Simulation summary

Calculations on a surface Co atom (bonded to 9 Co, and to I of the adsorbate; level with the adsorbate-free surface's top heavy atom; one of 6 alike) beside reacted SiH2I2 (split into SiH (on Co), H (on Co) and 2 × I (on Co)) on adsorbate-free Co (0001) facet (adsorption density 1.19 nm⁻²) with r2SCAN+rVV10 (remark: other products may be lower) yield a smallest bond length d(Co–Co) of 2.40 Å, a longest Co–Co bond of 2.49 Å and a Co–I(ads) bond length of 2.63 Å.